{"formula": "low-density a-InGaZnO₄ model with ρ = 4.75 g·cm⁻³", "case": "O atom (bonded to 2 In and 1 Ga; 3.14 Å from the defect) at an O vacancy holding one H (charge -1; as H on metal; the missing O was bonded to 1 In, 1 Ga and 1 Zn; nearest metals In at 2.0 Å, Zn at 2.0 Å, Ga at 2.0 Å, Ga at 3.0 Å and Zn at 3.7 Å)", "xc": "HSE06 on r²SCAN geometries", "remark": "such values missed their lab check; a learned potential made the glass; it may ionize in a larger cell; metals trap two of the electrons, and in HSE06 such forms are almost never as stable as charge +1", "quadrupole coupling C_Q of ¹⁷O [MHz]": -5.60}
{"formula": "amorphous In-Zn oxide (In:Zn = 1:1)", "case": "O atom (bonded to 2 In and 1 Zn; 3.47 Å from the defect) at an O vacancy holding one H (charge -1; as H on metal; the missing O was bonded to 2 In and 1 Zn; nearest metals In at 1.9 Å, Zn at 2.1 Å, In at 2.2 Å, In at 3.2 Å and Zn at 3.6 Å)", "xc": "LAK on r²SCAN geometries", "remark": "such values missed their lab check; a learned potential made the glass; the structure isn't a minimum in HSE06; it may ionize in a larger cell; metals trap two of the electrons, and in HSE06 such forms are almost never as stable as charge +1", "quadrupole coupling C_Q of ¹⁷O [MHz]": -4.21}
{"formula": "amorphous indium gallium zinc oxide with an atomic ratio of In:Ga:Zn = 1:1:4", "case": "O atom (bonded to 3 In and 1 Zn; 3.90 Å from the defect) at interstitial H (charge -1; as a hydroxyl; nearest metals Ga at 2.5 Å, Zn at 2.7 Å, In at 2.8 Å, Ga at 3.4 Å and Zn at 3.6 Å)", "xc": "LAK on r²SCAN geometries", "remark": "such values missed their lab check; a learned potential made the glass; metals trap two of the electrons, and in HSE06 such forms are almost never as stable as charge +1; includes a lasting rearrangement of the glass", "quadrupole coupling C_Q of ¹⁷O [MHz]": 2.23}
{"formula": "amorphous In-Ga-Zn oxide (In:Ga:Zn = 3:1:2)", "case": "O atom (bonded to 1 In, 1 Ga and 1 Zn at 1.80 to 2.14 Å), defect-free, quenched sample 3", "xc": "r²SCAN with semicore states", "remark": "such values missed their lab check; a learned potential made the glass", "quadrupole coupling C_Q of ¹⁷O [MHz]": 4.92}